r2SCAN on HSE06 geometries predicts that a Pd-for-Sn substitution (PdSn) in cassiterite (O2Sn) (charge -1, spin 1/2, about C2h symmetry, nucleus: O with 1 Pd at 2.04 Å and 2 Sn at 2.05 Å, 2.04 Å from the atom with the most spin, mean of 2 alike) (remark: in a test radical the isotropic part was over 25% off the all-electron value) has an isotropic ¹⁷O HFCC of -22.3 MHz and a ¹⁷O anisotropic HFCC A_aniso (A∥ = A_iso + 2A_aniso) of -2.87 MHz.

r2SCAN on HSE06 geometries gives a Li-for-Zr substitution (LiZr) in monoclinic O2Zr (P21/c) (charge -2, spin 1/2, about C1 symmetry, nucleus: O with 2 Zr at 1.96 to 1.99 Å and 1 Li at 2.15 Å, 2.82 Å from the atom with the most spin) (remark: this charge is never the stable one; in a test radical the isotropic part was over 25% off the all-electron value) an isotropic ¹⁷O HFCC of -5.21 MHz and a ¹⁷O anisotropic HFCC A_aniso (A∥ = A_iso + 2A_aniso) of -5.17 MHz.

HSE gives a vacancy–Li defect pair (VZn–LiZn) in OZn (charge -1, spin 1, about C1 symmetry, nucleus: O with 2 Zn at 1.97 Å and 1 Li at 1.99 Å, with the most spin) an isotropic ¹⁷O HFCC of -25.9 MHz, a ¹⁷O anisotropic HFCC A_aniso (A∥ = A_iso + 2A_aniso) of -66.2 MHz, a ¹⁷O quadrupolar coupling constant CQ of -14.7 MHz, an asymmetry parameter η of 0.24, a local spin population from Voronoi analysis of 0.914 electrons and a net s-electron spin within the atom's projector augmented-wave sphere of 0.013 electrons.

DD-PBE0 on HSE06 geometries predicts that a Sc-for-Al substitution (ScAl) in alpha-Al2O3 (R-3c) (charge -1, spin 1/2, about C1 symmetry, nucleus: O with 3 Al at 1.81 to 1.95 Å and 1 Sc at 2.19 Å, 2.19 Å from the atom with the most spin, the 2nd highest in isotropic coupling's size of 3 such) has an isotropic ¹⁷O HFCC of -5.71 MHz, a ¹⁷O anisotropic HFCC A_aniso (A∥ = A_iso + 2A_aniso) of -1.74 MHz, a ¹⁷O quadrupolar coupling constant CQ of 2.96 MHz and a local spin population from Voronoi analysis of 0.021 electrons.

r2SCAN on HSE06 geometries gives N at an interstitial site (N_i) in monoclinic GaInO4Zn (P2/m) (Ga and Zn ordered in rows, charge 0, spin 1/2, about Cs symmetry, nucleus: O with 2 Ga at 1.94 to 2.00 Å and 2 Zn at 1.96 Å, 2.59 Å from the atom with the most spin) (remark: in a test radical the isotropic part was over 25% off the all-electron value) an isotropic ¹⁷O HFCC of 3.95 MHz and a ¹⁷O anisotropic HFCC A_aniso (A∥ = A_iso + 2A_aniso) of -1.31 MHz.

DD-PBE0 on HSE06 geometries predicts that a N–La defect pair (NO–LaZr) in ordered Hf0.5Zr0.5O2 (Pc) (polar orthorhombic phase, Hf and Zr in alternate (001) planes, charge +1, spin 1/2, on the O site with 2 Hf and 2 Zr at a mean 2.19 Å, about C1 symmetry, nucleus: O with 1 N at 1.35 Å, 1 Zr at 2.25 Å and 2 Hf at 2.33 to 2.45 Å, 1.35 Å from the atom with the most spin) has an isotropic ¹⁷O HFCC of -22.4 MHz, a ¹⁷O anisotropic HFCC A_aniso (A∥ = A_iso + 2A_aniso) of -39.7 MHz, a ¹⁷O quadrupolar coupling constant CQ of -11.1 MHz and a local spin population from Voronoi analysis of 0.223 electrons.

HSE predicts that a Li–Al defect pair (Li_i–Al_Hf) in monoclinic HfO2 (P21/c) (charge +1, spin 1/2, about C1 symmetry, nucleus: O with 1 Al at 1.90 Å, 1 Li at 2.08 Å and 2 Hf at 2.08 to 2.17 Å, 2.63 Å from the atom with the most spin) has an isotropic ¹⁷O HFCC of -2.38 MHz, a ¹⁷O anisotropic HFCC A_aniso (A∥ = A_iso + 2A_aniso) of -2.56 MHz, a ¹⁷O quadrupolar coupling constant CQ of 1.54 MHz, an asymmetry parameter η of 0.89, a local spin population from Voronoi analysis of 0.013 electrons and a p-projected spin magnetization within the atom's PAW sphere of 0.012 electrons.

r2SCAN on HSE06 geometries gives a Zn–Fe defect pair (ZnGa–FeGa) in monoclinic Ga2O3 (charge +2, spin 3, on the Ga site with 4 O at a mean 1.84 Å and the Ga site with 6 O at a mean 2.00 Å, about C1 symmetry, nucleus: O with 3 Ga at 1.87 to 2.04 Å, 5.77 Å from the atom with the most spin) (remark: the ground state is unsure; in a test radical the isotropic part was over 25% off the all-electron value) an isotropic ¹⁷O HFCC of -12.1 MHz and a ¹⁷O anisotropic HFCC A_aniso (A∥ = A_iso + 2A_aniso) of -8.42 MHz.

PBEsol on HSE06 geometries predicts that Al on Si's site next to N on O's site in HfSiO4 (I41/amd) (charge +1, spin 1/2, about C1 symmetry, nucleus: O with 1 Si at 1.60 Å and 2 Hf at 2.13 to 2.33 Å, 2.49 Å from the atom with the most spin) (remark: this charge is never the stable one) has an isotropic ¹⁷O HFCC of -6.51 MHz, a ¹⁷O anisotropic HFCC A_aniso (A∥ = A_iso + 2A_aniso) of -11.6 MHz, a ¹⁷O quadrupolar coupling constant CQ of -2.55 MHz and a local spin population from Voronoi analysis of 0.070 electrons.

PBEsol on HSE06 geometries predicts that Ca on Y's site next to Hf on Y's site in cubic Y2O3 (Ia-3) (charge +1, spin 1/2, on the Y site with 6 O at a mean 2.28 Å and the Y site with 6 O at a mean 2.28 Å, about C1 symmetry, nucleus: O with 4 Y at 2.22 to 2.37 Å, 2.99 Å from the atom with the most spin) has an isotropic ¹⁷O HFCC of -4.89 MHz, a ¹⁷O anisotropic HFCC A_aniso (A∥ = A_iso + 2A_aniso) of -11.1 MHz, a ¹⁷O quadrupolar coupling constant CQ of 1.20 MHz and a local spin population from Voronoi analysis of 0.073 electrons.

r2SCAN on HSE06 geometries gives a Sc-for-La substitution (ScLa) in A-La2O3 (charge +1, spin 1/2, about Cs symmetry, nucleus: O with 5 La at 2.74 to 2.80 Å and 6 O at 3.00 to 3.13 Å, with the most spin) (remark: in a test radical the isotropic part was over 25% off the all-electron value) an isotropic ¹⁷O HFCC of -82.3 MHz and a ¹⁷O anisotropic HFCC A_aniso (A∥ = A_iso + 2A_aniso) of -109 MHz.

PBEsol on HSE06 geometries gives an Os-for-Ge substitution (OsGe) in argutite (GeO2) (charge 0, spin 1, about D2h symmetry, nucleus: O with 2 Ge at 1.86 to 1.89 Å and 1 Os at 1.97 Å, 1.97 Å from the atom with the most spin, mean of 4 alike) an isotropic ¹⁷O HFCC of -1.39 MHz, a ¹⁷O anisotropic HFCC A_aniso (A∥ = A_iso + 2A_aniso) of -7.69 MHz, a ¹⁷O quadrupolar coupling constant CQ of 6.21 MHz and a local spin population from Voronoi analysis of 0.099 electrons.

DD-PBE0 on HSE06 geometries gives Ga on Mg's site next to a vacancy of O in MgO (Fm-3m) (charge 0, spin 1/2, about C4v symmetry, nucleus: O with 5 Mg at 2.03 to 2.11 Å and 1 Ga at 2.23 Å, 2.23 Å from the atom with the most spin, mean of 4 alike) an isotropic ¹⁷O HFCC of -55.2 MHz, a ¹⁷O anisotropic HFCC A_aniso (A∥ = A_iso + 2A_aniso) of -6.65 MHz, a ¹⁷O quadrupolar coupling constant CQ of -0.38 MHz and a local spin population from Voronoi analysis of 0.041 electrons.

HSE predicts that a vacancy–vacancy defect pair (VO–VO) in tetragonal O4SiZr (I41/amd) (charge +1, spin 1/2, about C2v symmetry, nucleus: O with 1 Si at 1.65 Å and 2 Zr at 2.12 to 2.25 Å, 3.85 Å from the atom with the most spin, mean of 2 alike) has an isotropic ¹⁷O HFCC of -0.83 MHz, a ¹⁷O anisotropic HFCC A_aniso (A∥ = A_iso + 2A_aniso) of -1.40 MHz, a local spin population from Voronoi analysis of 0.032 electrons and a p-projected spin magnetization within the atom's PAW sphere of 0.001 electrons.

HSE gives Ir on Ti's site in rutile TiO2 (P42/mnm) (charge +1, spin 1, about D2h symmetry, nucleus: O with 3 Ti at 1.94 to 1.98 Å, 4.57 Å from the atom with the most spin, mean of 8 alike) an isotropic ¹⁷O HFCC of -0.20 MHz, a ¹⁷O anisotropic HFCC A_aniso (A∥ = A_iso + 2A_aniso) of -0.35 MHz, a local spin population from Voronoi analysis of 0.003 electrons and a p-projected spin magnetization within the atom's PAW sphere of 0.003 electrons.

HSE gives a S–Hf defect pair (SO–HfSi) in alpha-quartz O2Si (charge +3, spin 1/2, about C1 symmetry, nucleus: O with 2 Si at 1.59 to 1.64 Å, 3.01 Å from the atom with the most spin) an isotropic ¹⁷O HFCC of -5.90 MHz, a ¹⁷O anisotropic HFCC A_aniso (A∥ = A_iso + 2A_aniso) of -1.84 MHz, a ¹⁷O quadrupolar coupling constant CQ of -5.94 MHz, an asymmetry parameter η of 0.21, a local spin population from Voronoi analysis of 0.011 electrons and a net s-electron spin within the atom's projector augmented-wave sphere of 0.001 electrons.